DFT results

Task: estimate the r2SCAN result for AgF$_6$Fr$_2$Yb (space group Fm$\bar{3}$m).
Answer: D$_{calc}$ 7.09 g/cc